DFT results

compound, symmetry, case, functional, remark, result
Ca3Ta3WN8, "R-3m, No. 166", "Cl_N (6-fold site), 1/16 substitution", BEEF-vdW, "doubtful: the average over energy may be far from the value at the Fermi level itself, and can even change the other way", density of states within about 0.4 eV of the Fermi level 0.388 states/eV per atom
chalcopyrite silver indium selenide(110), "I-42d, No. 122", 8.6-Å-thick slab, DFT (r2SCAN), -, mean distance to the nearest neighbour 2.565 Å; distance between the film's outermost nuclei 7.502 Å; shortest distance between two atoms 2.496 Å